{"formula": "Al2SnTe", "sg": "I-42d, no. 122", "xc": "HSE06", "computed E_gap [eV]": 1.7}